Simulation summary

Q: What does a collision-limit estimate on ωB97M-V//PBE0-D3(BJ) give for the gas-phase reaction Ti(NMe2)3(OSiMe3) → Ti(NMe2)3 + OSiMe3 (remark: not checked against measurements; unsure, as CCSD(T) disagrees)?
A: The log10 of the upper limit to the high-pressure-limit rate constant (s⁻¹) at 200 °C is -36.3, the log10 of the upper limit to the high-pressure-limit rate constant (s⁻¹) at 300 °C is -26.5 and the log10 of the upper limit to the high-pressure-limit rate constant (s⁻¹) at 400 °C is -19.7.

Q: What does a collision-limit estimate on ωB97M-V//PBE0-D3(BJ) give for the gas-phase reaction SiH3(SH) → SiH3 + SH (remark: not checked against measurements)?
A: The log10 of the upper limit to the high-pressure-limit rate constant (s⁻¹) at 200 °C is -23.7, the log10 of the upper limit to the high-pressure-limit rate constant (s⁻¹) at 300 °C is -16.6 and the log10 of the upper limit to the high-pressure-limit rate constant (s⁻¹) at 400 °C is -11.6.